| Formula | System | Functional | Remark | Core-level C 1s binding-energy shift (relative to C bonded to 3 H and Si in gaseous SiMe3(NEt2)) [eV] | Initial-state part of the C 1s shift (relative to C bonded to 3 H and Si in gaseous SiMe3(NEt2)) [eV] | Final-state (screening) part of the C 1s shift (relative to C bonded to 3 H and Si in gaseous SiMe3(NEt2)) [eV] |
|---|---|---|---|---|---|---|
| amorphous SiO2 with 4.1 OH per nm² | C atom (in C6H16NSi; bonded to 3 H and Si; one of 2 alike) of the adsorbed product of the step O-H* + SiMe3(NEt2) → O-SiMe2(NEt2)* + CH4, coverage 0.69 per nm² | r²SCAN ΔSCF on r²SCAN+rVV10 geometries | not checked against measurements; one small patch, and a learned potential made the glass; the surface is metastable, as it has a lower form; the product may have lower forms | 0.24 | 0.78 | -0.54 |